Calculated properties

r²SCAN+rVV10 gives a surface Ni atom (bonded to 6 Al and 3 Ni, and to S of the adsorbate; 0.1 Å below the adsorbate-free surface's top heavy atom) beside intact adsorbed thiophene on bare (110) face of NiAl (surface concentration Γ = 1.08 nm⁻²) a smallest bond length d(Ni–Al) of 2.37 angstrom, a maximum Ni–Al bond length of 2.65 angstrom, a smallest bonded Ni–Ni distance of 2.75 angstrom, a max. Ni-Ni bond distance of 2.78 angstrom and a surface–adsorbate Ni–S bond length of 2.20 angstrom.